Calculated properties

Li$_2$YBiTe$_4$ [P2/m, No. 10]
functional: r2SCAN meta-GGA
mean atomic volume: 29.5 A^3/atom

ScAu$_5$ [P4/mmm, No. 123]
functional: vdW-DF
remark: doubtful: it relaxed to a cell whose proportions differ from the given one's by over 8%
mean atomic volume: 19.5 A^3/atom